First-principles data

monoclinic Sn2Ga2In3 [C2/m]; MS0 (remark: doubtful); density of states N(E) averaged over approximately EF ± 0.2 eV: 0.413 states/eV per atom
hexagonal AuHf6As2 [P-62m]; DFT-r2SCAN; density of states N(E) averaged over approximately EF ± 0.2 eV: 0.519 states/eV per atom
(100) orthorhombic InAuSr surface [Pnma], 15.3 Å film; HSE12s; density of states N(E) averaged over approximately EF ± 0.2 eV: 0.509 states/eV per atom
HfTaTi2Se8 [C2/m], sheet, 1 layer; HSE06+D3(BJ); density of states N(E) averaged over approximately EF ± 0.2 eV: 0.200 states/eV per atom